At the DFT (LDA) level, an antiparallel bilayer of boron phosphide on MoS2 midway between AbA Ba and AbA Cb stacking (registry given bottom first, anions in caps, strained to a shared lattice constant a) (remark: not checked against measurements) shows an energy relative to AbA Ba stacking of -5.53 meV per unit cell, a van der Waals gap (distance between facing atomic planes) of 3.330 Å and a potential step (top vacuum minus bottom vacuum) of 227.6 mV.

At the rev-vdW-DF2 level, an antiparallel bilayer of boron phosphide on WS2 midway between AbA Ba and AbA Cb stacking (registry given bottom first, anions in caps, strained to a shared lattice constant a) (remark: not checked against measurements; sensitive to the choice of valence shells) shows an energy relative to AbA Ba stacking of -5.28 meV per unit cell and a van der Waals gap (distance between facing atomic planes) of 3.432 Å.